A Pd$_{\mathrm{i}}$ center in ZnZr$_{6}$N$_{4}$ (Cmcm) was studied in DFT-r2SCAN (remark: with one Zn atom pushed out of its site), where its partial atomic volume of a single added Pd atom equals 18.9 Å3. Interstitial Pd in wurtzite AlN (P63mc) was studied in DFT-r2SCAN, where its partial atomic volume of a single added Pd atom equals 18.0 Å3 and its ΔM$_{tot}$ of the cell on adding one Pd atom equals 0.00 μB. Within DFT-r2SCAN, a Pd$_{\mathrm{i}}$ center in Pd$_{7}$In (I4/mmm) is found to have a partial atomic volume of a single added Pd atom of 29.5 Å3 and a ΔM$_{tot}$ of the cell on adding one Pd atom of 0.00 μB.